Calculated properties

the aqueous conversion of [Co(C3H4N2)3(H2O)3]²⁺ (octahedral, quartet, ligand bound by 3 ring N, protonated at ring N ×3) to [Co(C3H4N2)3(H2O)2]²⁺ (trigonal bipyramidal, quartet, ligand bound by 3 ring N, protonated at ring N ×3), balanced by liquid water; ligand, in any protonation state: imidazole by LC-ωPBE-D3(BJ)/SMD//B3LYP-D4 with no outer waters (remark: not checked against measurements) => ΔG⦵ at 25 °C -4.5 kJ mol⁻¹
aqueous conversion of [Hg(C3H4N2)2(H2O)2]²⁺ (distorted seesaw, singlet, ligand bound by 2 ring N, protonated at ring N ×2) to [Hg(C3H4N2)2(H2O)]²⁺ (T-shaped, singlet, ligand bound by 2 ring N, protonated at ring N ×2), balanced by liquid water; ligand, in any protonation state: pyrazole by r²SCAN-D4/SMD//B3LYP-D4 with no outer waters (remark: not checked against measurements) => ΔG⦵ at 25 °C 4.9 kJ mol⁻¹
aqueous conversion of [Cd(C2HO4)(H2O)5]⁺ (octahedral, singlet, ligand bound by 1 carboxyl O, protonated at carboxyl O) to [Cd(C2HO4)(H2O)6]⁺ (capped trigonal prismatic, singlet, ligand bound by 1 carboxyl O, protonated at carboxyl O), balanced by liquid water; ligand, in any protonation state: oxalate by ωB97M-V/SMD//B3LYP-D4 with 12 explicit outer waters and a learned potential's vibrations (remark: not checked against measurements; unsure by about 10 kJ/mol) => ΔG⦵ at 25 °C 12.0 kJ mol⁻¹
aqueous conversion of [Ce(C4H5NO4)(H2O)6]⁺ (tricapped trigonal prismatic, doublet, ligand bound by 1 amine N and 2 carboxyl O) to [Ce(C4H5NO4)(H2O)5]⁺ (dodecahedral, doublet, ligand bound by 1 amine N and 2 carboxyl O), balanced by liquid water; ligand, in any protonation state: L-aspartate by r²SCAN-D4/SMD//B3LYP-D4 with no outer waters (remark: not checked against measurements; Ce's f orbital was held fixed, which can move it by several kJ/mol) => ΔG⦵ at 25 °C -0.1 kJ mol⁻¹
aqueous conversion of [Fe(C2H7O7P2)(H2O)5]⁺ (octahedral, quintet, ligand bound by 1 phosphoryl O, protonated at alcohol O and phosphoryl O ×3) to [Fe(C2H7O7P2)(H2O)4]⁺ (octahedral, quintet, ligand bound by 2 phosphoryl O, protonated at alcohol O and phosphoryl O ×3), balanced by liquid water; ligand, in any protonation state: 1-hydroxyethane-1,1-diphosphonate by LC-ωPBE-D3(BJ)/SMD//B3LYP-D4 with no outer waters (remark: not checked against measurements) => ΔG⦵ at 25 °C -12.3 kJ mol⁻¹
aqueous conversion of [Sn(HPO4)(OH)(H2O)]⁻ (distorted trigonal pyramidal, singlet, ligand bound by 1 phosphoryl O, protonated at phosphoryl O) to [Sn(HPO4)(OH)]⁻ (trigonal pyramidal, singlet, ligand bound by 2 phosphoryl O, protonated at phosphoryl O), balanced by liquid water; ligand, in any protonation state: phosphate by LC-ωPBE-D3(BJ)/SMD//B3LYP-D4 with no outer waters (remark: not checked against measurements) => ΔG⦵ at 25 °C 6.0 kJ mol⁻¹
aqueous conversion of [Sn(H3SiO4)2(H2O)2] (seesaw, singlet, ligand bound by 2 O, protonated at O ×6) to [Sn(H3SiO4)2(H2O)] (trigonal pyramidal, singlet, ligand bound by 2 O, protonated at O ×6), balanced by liquid water; ligand, in any protonation state: silicate by LC-ωPBE-D3(BJ)/SMD//B3LYP-D4 with no outer waters (remark: not checked against measurements) => ΔG⦵ at 25 °C -5.9 kJ mol⁻¹
the aqueous conversion of [WO2(C2H3O2)2(OH)(H2O)]⁻ (distorted octahedral, singlet, ligand bound by 2 carboxyl O) to [WO2(C2H3O2)2(OH)]⁻ (octahedral, singlet, ligand bound by 3 carboxyl O), balanced by liquid water; ligand, in any protonation state: acetate by PBE0-D3(BJ)/SMD//B3LYP-D4 with no outer waters (remark: not checked against measurements) => ΔG⦵ at 25 °C -15.2 kJ mol⁻¹
aqueous conversion of [Ru(H2PO4)(OH)3(H2O)2] (octahedral, triplet, ligand bound by 1 phosphoryl O, protonated at phosphoryl O ×2) to [Ru(H2PO4)(OH)3(H2O)] (trigonal bipyramidal, singlet, ligand bound by 1 phosphoryl O, protonated at phosphoryl O ×2), balanced by liquid water; ligand, in any protonation state: phosphate by r²SCAN-D4/SMD//B3LYP-D4 with no outer waters (remark: not checked against measurements) => ΔG⦵ at 25 °C 19.9 kJ mol⁻¹
aqueous conversion of [CuI2(H2O)2]⁻ (tetrahedral, singlet) to [CuI2(H2O)]⁻ (trigonal planar, singlet), balanced by liquid water by ωB97M-V/SMD//B3LYP-D4 with 12 explicit outer waters and a learned potential's vibrations (remark: not checked against measurements; unsure by about 10 kJ/mol) => ΔG⦵ at 25 °C 1.0 kJ mol⁻¹
aqueous conversion of [Y(C3H2O4)(OH)(H2O)4] (pentagonal bipyramidal, singlet, ligand bound by 2 carboxyl O) to [Y(C3H2O4)(OH)(H2O)5] (dodecahedral, singlet, ligand bound by 2 carboxyl O), balanced by liquid water; ligand, in any protonation state: malonate by ωB97M-V/SMD//B3LYP-D4 with no outer waters (remark: not checked against measurements) => ΔG⦵ at 25 °C 14.4 kJ mol⁻¹
the aqueous conversion of [Zr(C6H5O7)(H2O)5]⁺ (square antiprismatic, singlet, ligand bound by 1 alcohol O and 2 carboxyl O, protonated at carboxyl O) to [Zr(C6H6O7)(OH)(H2O)4]⁺ (pentagonal bipyramidal, singlet, ligand bound by 1 alcohol O and 1 carboxyl O, protonated at carboxyl O ×2), balanced by liquid water; ligand, in any protonation state: citrate by PBE0-D3(BJ)/SMD//B3LYP-D4 with no outer waters (remark: not checked against measurements) => ΔG⦵ at 25 °C 5.8 kJ mol⁻¹